Calculated properties

compound & system & theory & remark & a$_{iso}$(¹¹B) [MHz] & ¹¹B anisotropic hyperfine constant b (A∥ = a + 2b) [MHz] & e²qQ/h for ¹¹B [MHz] & local spin population from Voronoi analysis [electrons] \\
\hline
h-BN & H–H complex ($\mathrm{H_{i}}$–$\mathrm{H_{i}}$), at the measured lattice, charge +1, spin 1/2, about Cs symmetry, nucleus: B with 1 H at 1.34 Å and 3 N at 1.46 to 1.56 Å, 1.34 Å from the atom with the most spin & PBEsol on HSE06 geometries & this charge is never the stable one & -1.86 & 10.5 & -1.29 & 0.052 \\